First-principles data

Calculations on HfCuP (P-6m2, #187) with HSE06 yield a min. optical phonon freq. at Γ (imag. as negative) of 110.8 cm^-1.
With PBEsol, we obtain for CaTl2SiSe4 (I-42m) an elastic stiffness coefficient c44 of -3.58 GPa.
With PBEsol, we obtain for MoNi3 (Pm-3n, #223) a G_VRH of 44.29 GPa, an E_Hill of 125.5 GPa, an elastic stiffness coefficient c11 of 471.5 GPa, an elastic stiffness coefficient c12 of 140.3 GPa, an elastic stiffness coefficient c44 of 10.15 GPa and a Poisson's ratio (Hill) of 0.417.
With PBEsol, we obtain for Cs2PbSeSO8 (R3m) a mean atomic volume of 17.1 A^3/atom.
Calculations on Cs2SnCd2Te4 (C2/m) with PET-OMat-S (machine-learned potential) (remark: without LO-TO splitting) yield a highest-frequency Γ mode without LO–TO splitting of 153 cm^-1.
With DD-r2SCANH, we obtain for BiScO3 (R-3) a calculated lowest direct bandgap of 3.877 eV.
With PBEsol, we obtain for YAlF6 (Fm-3m, #225) ((001) plane strained biaxially by -1.5%) (remark: without LO-TO splitting) a highest-frequency Γ mode without LO–TO splitting of 680 cm^-1.
With DD-RSH-CAM+SOC, we obtain for MgSi2O5 (Cmcm, #63) (in the MgTi2O5 lattice) a calculated lowest direct bandgap of 6.471 eV.
Calculations on Sc2InSbTe6 (Cm, #8) with LDA yield a mean atomic volume of 29.7 A^3/atom.
With r2SCAN, we obtain for KHS (Cmcm) a mean atomic volume of 22.7 A^3/atom.
Calculations on CoPdZn2N (P4/mmm) with MACE-MPA-0 (machine-learned potential) yield a G_VRH of 35.60 GPa, an E_Hill of 98.11 GPa, an elastic stiffness coefficient c11 of 155.8 GPa, an elastic stiffness coefficient c12 of 91.92 GPa, an elastic stiffness coefficient c13 of 131.2 GPa and an elastic stiffness coefficient c33 of 281.8 GPa.
Calculations on HfPdZn2 (F-43m, #216) with PBEsol yield a min. optical phonon freq. at Γ (imag. as negative) of 126.6 cm^-1.
Calculations on ordered Sr1.5Ca0.5Rh3Zn (R3m, #160) with PET-OMat-S (machine-learned potential) yield a transverse elastic wave velocity in the polycrystal of 2.153 km/s and a θD from elastic constants of 267.7 K.
Calculations on SnPbSi (P3m1, #156) with SevenNet-l3i5 (machine-learned potential) (remark: doubtful: it relaxed to a cell whose proportions differ from the given one's by over 8%) yield a G_VRH of 10.67 GPa, an E_Hill of 29.30 GPa, an elastic stiffness coefficient c11 of 53.02 GPa, an elastic stiffness coefficient c12 of 30.35 GPa, an elastic stiffness coefficient c13 of 30.29 GPa and an elastic stiffness coefficient c33 of 59.58 GPa.
With r2SCAN+rVV10, we obtain for MnSnS4 (P2/m, #10) (+3% [010]/[001] shear strain) (remark: without LO-TO splitting) a highest-frequency Γ mode without LO–TO splitting of 357 cm^-1.
With PBEsol, we obtain for BaCo2Sb2 (I4/mmm) a mean atomic volume of 21.9 A^3/atom.